Calculated properties

* orthorhombic HfO2 (#29), point defect W_Hf, net magnetization 1 μB (q = -5), 0 μB (q = -6): HISS (remark: one charge is never the lowest (negative U); the same atoms are lower as another defect; an unsure charge correction; such values missed their lab check) relaxation energy (charge -5, from the geometry of charge -6) 1.23 eV, Huang Rhys factor (charge -5, from the geometry of charge -6) 59, effective phonon energy (charge -5, along the -5/-6 configuration coordinate) 17 meV, relaxation energy (charge -6, from the geometry of charge -5) 1.22 eV, Huang Rhys factor (charge -6, from the geometry of charge -5) 44, effective phonon energy (charge -6, along the -5/-6 configuration coordinate) 23 meV
* α-Al2O3 (#167), Ga_Al-V_O, net magnetization 1 μB (q = -1), 0 μB (q = -2): r²SCAN (remark: a lower electronic state was found; such values missed their lab check) relaxation energy (charge -1, from the geometry of charge -2) 1.49 eV, Huang Rhys factor (charge -1, from the geometry of charge -2) 43, effective phonon energy (charge -1, along the -1/-2 configuration coordinate) 28 meV, relaxation energy (charge -2, from the geometry of charge -1) 1.43 eV, Huang Rhys factor (charge -2, from the geometry of charge -1) 39, effective phonon energy (charge -2, along the -1/-2 configuration coordinate) 29 meV
* monoclinic ZrO2 (P21/c), Ba on Zr's site, net spin 2 μB at charge +2 and 1 μB at charge +1: HISS (remark: the same atoms are lower as another defect; from an extrapolated curve; such values missed their lab check) relaxation energy (charge +2, from the geometry of charge +1) 1.40 eV, Huang Rhys factor (charge +2, from the geometry of charge +1) 37
* anatase (TiO2), point defect Cu_Ti, net magnetization 2 μB (q = -1), 1 μB (q = -2): HSE (remark: such values missed their lab check) relaxation energy (charge -1, from the geometry of charge -2) 1.10 eV, Huang Rhys factor (charge -1, from the geometry of charge -2) 23, effective phonon energy (charge -1, along the -1/-2 configuration coordinate) 43 meV, relaxation energy (charge -2, from the geometry of charge -1) 0.95 eV, Huang Rhys factor (charge -2, from the geometry of charge -1) 23, effective phonon energy (charge -2, along the -1/-2 configuration coordinate) 34 meV
* HfZrO4 (#7), point defect Cr_Hf, net magnetization 3 μB (q = -1), 4 μB (q = -2): HISS (remark: such values missed their lab check) relaxation energy (charge -1, from the geometry of charge -2) 1.57 eV, Huang Rhys factor (charge -1, from the geometry of charge -2) 31, effective phonon energy (charge -1, along the -1/-2 configuration coordinate) 47 meV, relaxation energy (charge -2, from the geometry of charge -1) 1.61 eV, Huang Rhys factor (charge -2, from the geometry of charge -1) 39, effective phonon energy (charge -2, along the -1/-2 configuration coordinate) 38 meV
* zinc-blende InP (F-43m), C on In's site: r2SCAN+rVV10 with HSE06 band edges (remark: unreliable, as a larger cell changes the relaxation energy greatly; this method missed its lab check on levels) relaxation energy (hole capture at charge 0) 0.19 eV
* hexagonal La2O3, point defect C_La, net magnetization 1 μB (q = +2), 0 μB (q = +1): HSE (remark: the same atoms are lower as another defect; from an extrapolated curve; such values missed their lab check) relaxation energy (charge +2, from the geometry of charge +1) 1.08 eV, Huang Rhys factor (charge +2, from the geometry of charge +1) 40
* wurtzite GaN (P63mc), Zn on Ga's site next to a vacancy of N, net spin 0 μB at charge +2 and 1 μB at charge +1: HISS (remark: one charge is never the lowest (negative U); such values missed their lab check) relaxation energy (charge +2, from the geometry of charge +1) 0.97 eV, Huang Rhys factor (charge +2, from the geometry of charge +1) 41, effective phonon energy (charge +2, along the +2/+1 configuration coordinate) 21 meV, relaxation energy (charge +1, from the geometry of charge +2) 1.02 eV, Huang Rhys factor (charge +1, from the geometry of charge +2) 40, effective phonon energy (charge +1, along the +2/+1 configuration coordinate) 23 meV
* cubic diamond (C), point defect Cl_C, net magnetization 3 μB (q = 0), 2 μB (q = -1): r²SCAN (remark: the spin is unsure; such values missed their lab check) relaxation energy (charge 0, from the geometry of charge -1) 0.41 eV, Huang Rhys factor (charge 0, from the geometry of charge -1) 7.5, effective phonon energy (charge 0, along the 0/-1 configuration coordinate) 54 meV, relaxation energy (charge -1, from the geometry of charge 0) 0.40 eV, Huang Rhys factor (charge -1, from the geometry of charge 0) 6.7, effective phonon energy (charge -1, along the 0/-1 configuration coordinate) 60 meV
* zinc blende GaAs (#216), point defect Ta_Ga, net magnetization 1 μB (q = +1), 2 μB (q = 0): r²SCAN (remark: such values missed their lab check) relaxation energy (charge +1, from the geometry of charge 0) 0.08 eV, Huang Rhys factor (charge +1, from the geometry of charge 0) 4.0, effective phonon energy (charge +1, along the +1/0 configuration coordinate) 19 meV, relaxation energy (charge 0, from the geometry of charge +1) 0.08 eV, Huang Rhys factor (charge 0, from the geometry of charge +1) 3.9, effective phonon energy (charge 0, along the +1/0 configuration coordinate) 20 meV
* rutile GeO2 (#136), point defect Fe_Ge, spin-polarized, total moment 4 μB at charge state 0 and 5 μB at charge state -1, not the lowest-energy structure but a metastable one at charge state 0: HISS (remark: such values missed their lab check) relaxation energy (charge 0, from the geometry of charge -1) 1.03 eV, Huang Rhys factor (charge 0, from the geometry of charge -1) 15, effective phonon energy (charge 0, along the 0/-1 configuration coordinate) 62 meV, relaxation energy (charge -1, from the geometry of charge 0) 1.24 eV, Huang Rhys factor (charge -1, from the geometry of charge 0) 17, effective phonon energy (charge -1, along the 0/-1 configuration coordinate) 66 meV
* β-Si3N4 (P63/m), B on Si's site next to O on N's site, on the N site with 3 Si neighbours at a mean 1.74 Å, net spin 1 μB at charge -1 and 0 μB at charge -2, in a metastable form at charge -1: r²SCAN (remark: one charge is never the lowest (negative U); the pair isn't bound at some charges; such values missed their lab check) relaxation energy (charge -1, from the geometry of charge -2) 1.71 eV, Huang Rhys factor (charge -1, from the geometry of charge -2) 32, effective phonon energy (charge -1, along the -1/-2 configuration coordinate) 50 meV, relaxation energy (charge -2, from the geometry of charge -1) 1.65 eV, Huang Rhys factor (charge -2, from the geometry of charge -1) 25, effective phonon energy (charge -2, along the -1/-2 configuration coordinate) 62 meV
* 2H-WSe2 (#194), point defect N_Se, net magnetization 1 μB (q = 0), 0 μB (q = -1): r²SCAN (remark: such values missed their lab check) relaxation energy (charge 0, from the geometry of charge -1) 0.02 eV, Huang Rhys factor (charge 0, from the geometry of charge -1) 1.0, effective phonon energy (charge 0, along the 0/-1 configuration coordinate) 19 meV, relaxation energy (charge -1, from the geometry of charge 0) 0.02 eV, Huang Rhys factor (charge -1, from the geometry of charge 0) 1.0, effective phonon energy (charge -1, along the 0/-1 configuration coordinate) 19 meV
* β-Ga2O3 (#12), point defect Re_Ga, on Ga bonded to 6 O at 2.00 Å on average, magnetization 2 μB per cell at charge +2 and 3 μB per cell at charge +1: HSE (remark: such values missed their lab check) relaxation energy (charge +2, from the geometry of charge +1) 0.97 eV, Huang Rhys factor (charge +2, from the geometry of charge +1) 18, effective phonon energy (charge +2, along the +2/+1 configuration coordinate) 47 meV, relaxation energy (charge +1, from the geometry of charge +2) 1.02 eV, Huang Rhys factor (charge +1, from the geometry of charge +2) 19, effective phonon energy (charge +1, along the +2/+1 configuration coordinate) 47 meV
* rutile SnO2 (#136), point defect Co_Sn, spin-polarized, total moment 3 μB at charge state 0 and 4 μB at charge state -1, not the lowest-energy structure but a metastable one at charge state 0: DD-r2SCAN (remark: such values missed their lab check) relaxation energy (charge 0, from the geometry of charge -1) 0.71 eV, Huang Rhys factor (charge 0, from the geometry of charge -1) 14, effective phonon energy (charge 0, along the 0/-1 configuration coordinate) 41 meV, relaxation energy (charge -1, from the geometry of charge 0) 0.89 eV, Huang Rhys factor (charge -1, from the geometry of charge 0) 17, effective phonon energy (charge -1, along the 0/-1 configuration coordinate) 47 meV
* 3C-SiC, point defect Cu_Si, net magnetization 2 μB (q = +1), 3 μB (q = 0): r²SCAN (remark: the spin is unsure; such values missed their lab check) relaxation energy (charge +1, from the geometry of charge 0) 0.13 eV, Huang Rhys factor (charge +1, from the geometry of charge 0) 1.7, effective phonon energy (charge +1, along the +1/0 configuration coordinate) 47 meV, relaxation energy (charge 0, from the geometry of charge +1) 0.14 eV, Huang Rhys factor (charge 0, from the geometry of charge +1) 1.8, effective phonon energy (charge 0, along the +1/0 configuration coordinate) 54 meV